Computed values

formula & case & theory & remark & result \\
\hline
amorphous In-Zn oxide (In:Zn = 1:5) & O atom (bonded to 1 In and 3 Zn; 2.88 Å from the defect) at interstitial H (charge -1; as a hydroxyl; nearest metals Zn at 2.3 Å, Zn at 2.5 Å, Zn at 2.5 Å, Zn at 2.5 Å and In at 2.8 Å) & LAK on r2SCAN geometries & such values missed their lab check; a learned potential made the glass; it may ionize in a larger cell; metals trap two of the electrons, and in HSE06 such forms are almost never as stable as charge +1; includes a lasting rearrangement of the glass; the sign means little, as η is near 1 & quadrupole coupling C_Q of ¹⁷O 2.38 MHz \\
amorphous In-Ga-Zn oxide (In:Ga:Zn = 1:2:1) & O atom (bonded to 3 Ga; 3.87 Å from the defect) at an O vacancy (charge 0; the missing O was bonded to 1 In, 1 Ga and 1 Zn; nearest metals Ga at 1.7 Å, In at 1.8 Å, Zn at 1.9 Å, Ga at 3.7 Å and In at 4.0 Å) & r2SCAN & such values missed their lab check; a learned potential made the glass & quadrupole coupling C_Q of ¹⁷O 4.89 MHz; field-gradient asymmetry η 0.43 \\
amorphous oxide of In and Ga in the atomic ratio 1:1 & O atom (bonded to 1 In and 2 Ga; 2.57 Å from the defect) at an O vacancy holding one H (charge -1; as H on metal; the missing O was bonded to 3 In and 1 Ga; nearest metals In at 1.6 Å, Ga at 1.7 Å, In at 2.4 Å, In at 2.4 Å and Ga at 3.6 Å) & r2SCAN & such values missed their lab check; a learned potential made the glass; metals trap two of the electrons, and in HSE06 such forms are almost never as stable as charge +1 & quadrupole coupling C_Q of ¹⁷O 4.08 MHz; field-gradient asymmetry η 0.47 \\
amorphous In-Ga-Zn oxide (In:Ga:Zn = 3:1:1) & O atom (bonded to 4 In; 3.12 Å from the defect) at interstitial H (charge -1; as a hydroxyl; nearest metals Ga at 2.4 Å, In at 2.5 Å, In at 2.6 Å, Ga at 2.9 Å and In at 3.1 Å) & HSE06 on r2SCAN geometries & such values missed their lab check; a learned potential made the glass; it may ionize in a larger cell; metals trap two of the electrons, and in HSE06 such forms are almost never as stable as charge +1; includes a lasting rearrangement of the glass; the sign means little, as η is near 1 & quadrupole coupling C_Q of ¹⁷O -1.34 MHz \\